Computed values

According to r2SCAN, CaIr (I41/amd) has a G of 38 GPa and a Young modulus of 100 GPa.
At the r2SCAN level, ZrSn3O8 (P21212) shows a G of 84 GPa and a Young modulus of 219 GPa.
At the r²SCAN+rVV10 level, Cu4Hf3S8 (P4332) shows a G of 18 GPa and a Young modulus of 51 GPa.
According to r2SCAN, CaTh4(AsO4)6 (C2) has a G of 53 GPa and a Young modulus of 138 GPa.
At the r²SCAN+D4 level, RaBON (R3c) shows a G of 21 GPa and a Young modulus of 55 GPa.
According to r2SCAN, SrThCu2Ge2N2 (P4mm) has a G of 64 GPa and a Young modulus of 163 GPa.
At the r2SCAN level, Lu2RuAl (Fm-3m) shows a G of 43 GPa and a Young modulus of 113 GPa.
At the r2SCAN level, Sc3V2C4 (R-3m) shows a G of 80 GPa and a Young modulus of 202 GPa.
According to r²SCAN+U, MoO3 (Pna21) has a G of 40 GPa and a Young modulus of 88 GPa.
According to r2SCAN, ScHfVAl3 (R3m) has a G of 89 GPa and a Young modulus of 210 GPa.
According to r2SCAN, AgCdAsS3 (P4322) has a G of 16 GPa and a Young modulus of 42 GPa.
At the r²SCAN+rVV10 level, Sr2CdAs2 (Cmc21) shows a G of 28 GPa and a Young modulus of 69 GPa.
At the r²SCAN+U+rVV10 level, Cu4O3 (I41/amd) shows a G of 20 GPa and a Young modulus of 57 GPa.
At the r2SCAN level, KCu2PaSe4 (C2/m) shows a G of 15 GPa and a Young modulus of 38 GPa.
According to r2SCAN, SrCuZnGaSe2S2 (P31) has a G of 29 GPa and a Young modulus of 74 GPa.
At the r2SCAN level, Zr2CuN (P63/mmc) shows a G of 30 GPa and a Young modulus of 84 GPa.
According to r²SCAN+U, CaVO2 (I41/amd) has a G of 91 GPa and a Young modulus of 227 GPa.
According to r²SCAN+rVV10, Ni2V2O7 (P-3) has a G of 54 GPa and a Young modulus of 136 GPa.
At the r2SCAN level, Mo20FeSi42 (P2) shows a G of 167 GPa and a Young modulus of 400 GPa.
According to r²SCAN+rVV10, rock-salt ScP has a G of 71 GPa and a Young modulus of 174 GPa.
According to r2SCAN, Zn2VN3 (Cmc21) has a G of 67 GPa and a Young modulus of 178 GPa.
At the r2SCAN level, Na2LiAlH6 (P21/c) shows a G of 29 GPa and a Young modulus of 69 GPa.
At the r2SCAN level, LaMo6Se4S4 (P1) shows a G of 38 GPa and a Young modulus of 98 GPa.
According to r2SCAN, monoclinic Sr2CdWO6 has a G of 55 GPa and a Young modulus of 146 GPa.
At the r²SCAN+rVV10 level, Ba5Hg3O (I4/mcm) shows a G of 8 GPa and a Young modulus of 22 GPa.
According to r²SCAN+rVV10, FeZr6Br12 (R-3) has a G of 19 GPa and a Young modulus of 47 GPa.
At the r²SCAN+rVV10 level, Ba2PbTiO6 (Fm-3m) shows a G of 93 GPa and a Young modulus of 232 GPa.
According to r2SCAN, Zr25Pd3Ge12 (P63/mcm) has a G of 58 GPa and a Young modulus of 150 GPa.
According to r2SCAN, NbO2 (P21/c) has a G of 97 GPa and a Young modulus of 254 GPa. Measurements on NbO2 (tetragonal, I41/a) find a shear modulus of 97.19 GPa (296 K, Hill average from single-crystal constants, ultrasonic pulse).
At the r2SCAN level, Hf3Si2N2 (P63/mmc) shows a G of 109 GPa and a Young modulus of 277 GPa.
At the r²SCAN+rVV10 level, H2SiCO (I212121) shows a G of 34 GPa and a Young modulus of 83 GPa.
At the r2SCAN level, SnGeO4 (P2/c) shows a G of 112 GPa and a Young modulus of 290 GPa.